Computed values

HF on α-cristobalite SiO2(101) with 4.9 Si-CH3/nm², 0.61 intact molecules per nm²; RPBE-D3//r²SCAN+rVV10 (remark: not checked against measurements); adsorption energy (negative if bound): -0.36 eV
Ti(NMe2)4 adsorbed on Si(100)-(2×1), with one F on each dimer atom, 0.85 intact molecules per nm²; ωB97M-V//r²SCAN+rVV10 (remark: not checked against measurements; partly dissociated, with a bond stretched by over 18%; at best metastable, as a reacted form is lower in r2SCAN+rVV10); adsorption energy (negative if bound): -1.42 eV
atomic H adsorbed on hydroxylated α-Al2O3(1-102), with 4.1 terminal OH and 4.1 bridging OH per nm², at an adsorbate coverage of 0.82 per square nanometre; r²SCAN+rVV10 (remark: not checked against measurements); adsorption energy (negative if bound): -0.76 eV; energy of adsorption from half an isolated H2 molecule: 1.58 eV